Q: What does DFT (r2SCAN) give for a Ga atom (with a share of the trapped electrons; neighbours O at 1.85, 1.91 and 1.92 Å; nearest metal Ga at 2.42 Å; 1.53 Å from the defect) at an O vacancy (charge 0; the missing O was bonded to 3 Ga; nearest metals Ga at 1.5 Å, Ga at 1.6 Å, Ga at 2.3 Å, In at 3.5 Å and Ga at 3.7 Å) in amorphous In-Ga-O with In:Ga = 1:5 (remark: not checked against measurements; a learned potential made the glass; with the core hole its sign may differ)?
A: The initial-state gallium 1s core-electron binding energy minus its mean value in the film without defects is 0.23 eV and the change in the atom's initial-state Ga 1s binding energy on introducing the defect is 0.18 eV.